[DFT-r2SCAN] delta-AuSn(101̄0) (space group P6₃/mmc), 7.5 Å thick film (remark: doubtful): density of states within about 0.2 eV of the Fermi energy = 0.580 states/eV per atom
[DFT-PBEsol] B2 NiAl: density of states within about 0.2 eV of the Fermi energy = 0.411 states/eV per atom, Fermi-surface average of vF = 7.405 10⁵ m/s